Ca2MnO3Br (P4/nmm)
functional: LDA
remark: not the ground state
density of states within about 0.4 eV of the Fermi energy: 0.169 states/eV per atom
spin polarisation of the electronic states near the Fermi level: 95.86 %
largest atomic spin magnetic moment: 3.697 μ_B

TiSc2Mg2 (No. 139)
functional: PET-OMAD-S (machine-learned potential)
remark: doubtful: it relaxed to a cell whose proportions differ from the given one's by over 8%
elastic tensor component C44: 44.64 GPa
VRH Poisson's ratio: 0.287
polycrystalline longitudinal sound velocity: 5.353 km s⁻¹
aggregate shear-wave velocity VS: 2.924 km s⁻¹
elastic Debye temperature θD: 349.1 K

PtSc2SnO6 (R3)
functional: MACE-MPA-0 (machine-learned potential)
lowest zone-center optical phonon frequency (negative if imaginary): 29.29 cm⁻¹

CoV (Pm-3m), -0.5% uniaxial strain along [110]
functional: MEAM (force field)
volume per atom: 11.3 Å³/atom

SnSiP2 (I-42d)
functional: r2SCAN
density: 3.994 g/cm3
average distance from each atom to its closest neighbor: 2.402 Å
unit cell dimension a: 6.553 Å
lattice constant c: 8.084 Å
mean bond length between the Sn site and its 4 nearest neighbours: 2.856 Å

Al3Cu3Co (No. 160)
functional: PBEsol
volume per atom: 12.6 Å³/atom

NbTi3C2N2 (No. 160)
functional: r2SCAN
unit cell dimension a: 3.060 Å
lattice constant c: 29.96 Å
density: 5.917 g/cm3
average distance from each atom to its closest neighbor: 2.143 Å
shortest bond length from Nb to its first coordination sphere: 2.182 Å
maximum first-shell Nb–neighbour separation r_max: 2.228 Å

Hf4VRuN4 (Cm)
functional: r2SCAN
E_f: -1.42 eV per atom

Ba2TeSe2 (No. 139)
functional: PBEsol
50th-percentile optical transition energy: 3.838 eV
harmonic mean of the directional hole effective masses: 0.554 m_0
elastic tensor component C11: 71.58 GPa
elastic tensor component C12: 30.25 GPa
elastic tensor component C13: 0.62 GPa

SnTi3Zr3Hf (No. 156)
functional: r2SCAN
density: 7.213 g/cm3
average distance from each atom to its closest neighbor: 2.977 Å
unit cell dimension a: 6.197 Å
lattice constant c: 9.891 Å
mean bond length between the Sn site and its 12 nearest neighbours: 3.078 Å

InNb2 (No. 139)
functional: HSE06
volume per atom: 19.2 Å³/atom

ZrCu2Cs2Te4 (No. 21), (001)-plane biaxial strain: -0.75%
functional: r2SCAN
computed band gap: 1.52 eV

CaAu5Si2 (Immm), +1% uniaxial strain along [010]
functional: rMS-RPBEl
density of states within about 0.2 eV of the Fermi energy: 0.310 states/eV per atom

SnY2C (No. 194)
functional: SevenNet-l3i5 (machine-learned potential)
bulk modulus: 85 GPa

Ru2YGeP (No. 107)
functional: HSE06
E_f: -1.09 eV per atom

CH3N3O2S (No. 2), +3% [001] uniaxial strain
functional: r²SCAN+D3(BJ)
remark: doubtful
effective mass of electrons: 5.20 m_0

Rh2MgCaSi2 (No. 164)
functional: PBEsol+DMFT
largest paramagnetic-state d-shell local moment at long times: 0.050 μ_B
max. instantaneous d moment: 1.089 μ_B
quasiparticle mass renormalization: 1.049

Cu3NO3Se (No. 161)
functional: r2SCAN
remark: without LO-TO splitting
highest optical phonon frequency at Γ: 770 cm⁻¹

AlNiLa (No. 12)
functional: r2SCAN
elastic Debye temperature θD: 286.8 K
measured: AlNiLa (phase not stated): Debye temperature 228 K (calorimetric, heat capacity)

Al5Sb3Te3 (No. 25)
functional: PBEsol+D3
remark: doubtful: it includes the strain energy of another functional's geometry
E_f: -0.21 eV per atom

Fe5Si (No. 164), (0001)-plane biaxial strain: +0.5%
functional: PET-OMat-S (machine-learned potential)
volume per atom: 11.2 Å³/atom

AlAsSSe3 (No. 1), -0.8% [010] uniaxial strain
functional: OFR2
strain energy: 0.128 meV atom⁻¹
uniaxial stress σ (positive in tension): -0.121 GPa

Ga3PdCa3Ge2 (No. 189)
functional: HSE06
density of states within about 0.2 eV of the Fermi energy: 0.242 states/eV per atom

MnCu4Al5 (P4/mmm), -0.75% biaxial strain in the (100) plane
functional: PBEsol
magnetic moment per atom: 0.10 μB per atom

In3AlCd2O8 (No. 166)
functional: r²SCAN+rVV10
computed band gap: 1.73 eV

AgIn2Au6 (No. 12)
functional: r2SCAN
E_f: -0.12 eV per atom

MnRu4Sn3 (I4/mmm)
functional: r2SCAN
E_f: -0.14 eV per atom

CoNb15 (No. 65), -1.6% [010] uniaxial strain
functional: r2SCAN
unit cell dimension a: 6.532 Å
cell length b: 9.217 Å
lattice constant c: 9.270 Å
density: 8.643 g/cm3
average distance from each atom to its closest neighbor: 2.794 Å
shortest bond length from Nb to its first coordination sphere: 2.754 Å

Ag2Cu2Rh3 (No. 139)
functional: r2SCAN
density of states within about 0.4 eV of the Fermi energy: 0.827 states/eV per atom
spin polarisation of the electronic states near the Fermi level: -16.72 %
largest atomic spin magnetic moment: 0.780 μ_B
ΔE relative to the Cmcm configuration: -18.21 meV atom⁻¹

BiGaC (No. 166)
functional: rev-vdW-DF2
E_f: 0.71 eV per atom

Ga2Ca2O5 (No. 46), (001)-plane biaxial strain: -1%
functional: evGW0@r²SCAN
computed band gap: 4.71 eV

Hg2NCl (No. 194)
functional: PET-MAD-S 1.6 (machine-learned potential)
remark: without LO-TO splitting
highest optical phonon frequency at Γ: 706 cm⁻¹